First-principles data

[r2SCAN] monoclinic HfO2 (P21/c), interstitial Co, charge -1, atom: Hf with 7 O at 2.04 to 2.35 Å and 1 Co at 2.57 Å, 2.6 Å from the defect: ground-state q_Bader(Hf) = 2.49 e, Δq_Bader(Hf) relative to the pristine bulk = -0.16 e